Simulation summary

Compound	System	Theory	Remark	Result
amorphous InGaZnO4 (cooled at 270 K/ps)	Ga atom (with a share of the trapped electrons; neighbours O at 1.89, 1.93 and 1.98 Å; nearest metal Zn at 2.56 Å; 1.68 Å from the defect) at an O vacancy (charge 0; the missing O was bonded to 1 In, 1 Ga and 2 Zn; nearest metals Zn at 1.7 Å, Zn at 1.7 Å, Ga at 1.7 Å, In at 2.4 Å and In at 3.4 Å)	r2SCAN	such values missed their lab check; a learned potential made the glass; includes a lasting rearrangement of the glass	⁷¹Ga quadrupole coupling C_Q (eQV_zz/h) 33.3 MHz; asymmetry parameter of the nuclear quadrupole interaction 0.24
Ga2O3 in the amorphous phase	Ga atom (bonded to 5 O; 3.26 Å from the defect) at an O vacancy holding one H (charge -1; as H on metal; the missing O was bonded to 3 Ga; nearest metals Ga at 1.7 Å, Ga at 1.9 Å, Ga at 2.3 Å, Ga at 3.4 Å and Ga at 3.6 Å)	LAK on r2SCAN geometries	such values missed their lab check; a learned potential made the glass; metals trap two of the electrons, and in HSE06 such forms are almost never as stable as charge +1	⁷¹Ga quadrupole coupling C_Q (eQV_zz/h) -21.4 MHz
non-crystalline In–Ga–Zn oxide with [In]:[Ga]:[Zn] = 5:1:3	Ga atom (bonded to 4 O; 2.61 Å from the defect) at interstitial H (charge +1; as a hydroxyl; nearest metals In at 2.3 Å, In at 2.5 Å, In at 2.6 Å, Ga at 2.6 Å and In at 3.2 Å)	LAK on r2SCAN geometries	such values missed their lab check; a learned potential made the glass	⁷¹Ga quadrupole coupling C_Q (eQV_zz/h) 14.4 MHz
amorphous In-Ga-Zn oxide (In:Ga:Zn = 1:3:2)	Ga atom (bonded to 5 O; 3.72 Å from the defect) at interstitial H (charge -1; as a hydroxyl; nearest metals Ga at 2.4 Å, Zn at 2.5 Å, In at 3.1 Å, Ga at 3.4 Å and Zn at 3.7 Å)	HSE06 on r2SCAN geometries	such values missed their lab check; a learned potential made the glass; it may ionize in a larger cell; metals trap two of the electrons, and in HSE06 such forms are almost never as stable as charge +1	⁷¹Ga quadrupole coupling C_Q (eQV_zz/h) -20.0 MHz